| formula | symmetry | theory | density of electronic states g(E) within roughly 0.2 eV on either side of the Fermi level [states/eV per atom] |
|---|---|---|---|
| Sc₄CP₂ | I4/mmm | HSEsol | 0.624 |